Calculated properties

## Si2N2O, recoiling N atom, sinoite structure, axes c < b < a, bonded to 3 Si, 200-atom cell at 0 K, kicked about 3° off the line of one of its bonds, towards that neighbour, 3° from pointing at a bonded neighbour, 167° from the c axis, on a line that passes 0.1 Å from the Si atom 1.7 Å ahead, one trajectory after a recoil of 74 eV
r2SCAN molecular dynamics results
primary knock-on atom (PKA) kinetic energy Ek at a simulation time of 2.48 fs: 40.41 eV
primary knock-on atom (PKA) kinetic energy Ek at a simulation time of 3.66 fs: 4.19 eV
primary knock-on atom (PKA) kinetic energy Ek at a simulation time of 5.24 fs: 7.10 eV
primary knock-on atom (PKA) kinetic energy Ek at a simulation time of 8.16 fs: 14.32 eV
primary knock-on atom (PKA) kinetic energy Ek at a simulation time of 11.78 fs: 14.17 eV
primary knock-on atom (PKA) kinetic energy Ek at a simulation time of 17.74 fs: 12.58 eV

## GaP (space group #216), knocked-on phosphorus atom, 144-atom simulation box at 0 K, individual trajectory at recoil energy 14.3 eV, 4 bonded Ga neighbours, impulse along [0.75 0.4 1] at 54° to the direction towards one of them, P atom 3.6 Å forward along the recoil axis and 1.3 Å off it
r2SCAN molecular dynamics results
primary knock-on atom (PKA) kinetic energy Ek at a simulation time of 40.03 fs: 3.25 eV
primary knock-on atom (PKA) kinetic energy Ek at a simulation time of 59.93 fs: 1.87 eV
primary knock-on atom (PKA) kinetic energy Ek at a simulation time of 89.48 fs: 0.59 eV
primary knock-on atom (PKA) kinetic energy Ek at a simulation time of 130.52 fs: 1.12 eV
primary knock-on atom (PKA) kinetic energy Ek at a simulation time of 196.71 fs: 0.28 eV
primary knock-on atom (PKA) kinetic energy Ek at a simulation time of 290.14 fs: 0.30 eV